Computed values

According to DFT (r2SCAN), VTaCSi (space group R3m) has a formation energy from the elements of -0.41 eV/atom. According to rev-vdW-DF2, GeBi3SbTe7 (space group P3m1) (-3% biaxial strain parallel to (0001)) has a perpendicular strain ε⊥ along the (0001) normal of 3.455 %. At the DFT-PBEsol level, Fe2PtPd (space group I4/mmm) shows a lattice parameter along the a axis of 3.789 Å, a c-axis lattice parameter of 7.398 Å, a theoretical density of 12.92 g/cc and a mean nearest-neighbour distance of 2.648 Å. According to MACE-MPA-0 (machine-learned potential), cinnabar-type HgSe (+1.5% biaxial strain parallel to (10-10)) has a strain energy per atom of 0.361 meV per atom and an average in-plane normal stress (+ tensile, − compressive) of 0.082 GPa. At the GFN1-xTB (tight binding) level, InN (space group F-43m) (at a pressure of 3 GPa) shows a GH of 31.47 GPa, an aggregate Young's modulus Y (VRH) of 84.65 GPa and a H − HWZ of -9.51 meV per atom. At the DFT-PBEsol level, SnGe3Te4 (space group Cm) shows a mean atomic volume of 27.2 Å³/atom. At the rSCAN level, Li2BaSrH6 (space group P4/mmm) shows a calculated band-gap energy of 2.47 eV. At the HSE06@PBE level, a two-dimensional (2D) nanosheet of SnPtSe2S2 (under an in-plane biaxial strain of +3%) shows a calculated band-gap energy of 1.64 eV. At the DFT-PBE level, WMoGe2Si2 (space group P4mm) shows a formation energy from the elements of -0.20 eV/atom. According to PET-OMat-S (machine-learned potential), MnFe3 (space group P2/m) has a formation energy from the elements of 0.05 eV/atom. At the DFT (LDA) level, ZrSnS2Se2 (space group Cm) (+2.4% biaxial strain in the (100) plane) shows a DOS within ~0.2 eV of EF of 0.225 states/eV per atom, a strain energy per atom of 9.465 meV per atom and an average in-plane normal stress (+ tensile, − compressive) of 2.625 GPa. At the DFT (r2SCAN) level, FeNiSiO4 (space group Pnma) shows a magnetic moment of 0.00 μB/atom.